First-principles data

Calculations on the Sn2AuLi (10-10) surface [No. 164] (11.3 Å film) with r2SCAN yield a work function of 4.03 eV. With PBEsol, we obtain for the (010) surface of TiTa [Cmmm] (6.9 Å film) a surface energy γ of 2.28 J/m^2. With r2SCAN, we obtain for LiNbO3-type SnZnO3 an enthalpy of formation of -1.81 eV/atom. Calculations on the Zr2HfN3 (001) surface [No. 139] (13.7 Å film) with PBE yield a D(E) averaged from about 0.2 eV below to about 0.2 eV above EF of 0.338 states/eV per atom. Calculations on Au substituting for Ag (next to 12 Ag) in Ag3Al4 [I4/mmm] (1 in 15) with r2SCAN+D3(BJ)-ATM (remark: doubtful: it includes the strain energy of another functional's geometry) yield a substitution energy E_sub of -0.23 eV. Calculations on the (110) surface of HfTiN2 [P4/mmm] (8.8 Å film) with PBEsol yield a work function of 2.29 eV. With EAM (force field), we obtain for the (010) surface of CoFe [P21/m] (8.0 Å film) a surface energy γ of 1.78 J/m^2. Calculations on the neutral Cu vacancy in Al2CuNi [No. 123] (32-atom cell) with PBE yield an average displacement of first-nearest-neighbor atoms away from the defect site of -0.066 Å and a largest displacement of a host atom of 0.066 Å. Calculations on a S substitutional on N (site 6 of 8) in ordered Ge0.5Si2.5N4 [No. 6] (1 in 24) with PBEsol yield a theoretical maximum gap around the Fermi energy of 3.089 eV and a theoretical gap between the highest occupied and lowest unoccupied levels of 0.000 eV. Calculations on a Cl substitutional on Se (site 3 of 6) in Zn5HgSe6 [No. 6] (16.7% Cl) with r2SCAN yield a theoretical maximum gap around the Fermi energy of 0.382 eV and a theoretical gap between the highest occupied and lowest unoccupied levels of 0.000 eV. Calculations on the WVTiN3 (010) surface [No. 38] (5.7 Å film) with PBE yield a surface energy γ of 2.74 J/m^2. With MACE-MPA-0+D3(BJ) (machine-learned potential), we obtain for Br substituting for Te in In3GaTeSe3 [P3m1] (1 in 4) a substitution energy E_sub of -1.00 eV. With PBEsol, we obtain for the WTiTe8 (100) surface [No. 89] (12.9 Å film) a surface energy γ of 0.23 J/m^2. With AM05, we obtain for the SbAs (11-20) surface [No. 160] (4.0 Å film) a D(E) averaged from about 0.2 eV below to about 0.2 eV above EF of 0.243 states/eV per atom. Calculations on the Cd2AsCl (11-20) surface [No. 156] (8.9 Å film) with r2SCAN yield a VBM depth below vacuum of 5.35 eV. Calculations on a S substitutional on N (site 4 of 4) in ordered Sc0.5In0.5N [No. 10] (1 in 12) with PBEsol yield a length of lattice vector a of 5.646 Å, a length of lattice vector b of 3.289 Å, a lattice parameter c of 8.032 Å, a mean distance between the dopant and its 6 nearest neighbours of 2.463 Å and a lattice volume change on a per-atom basis of 4.628 %.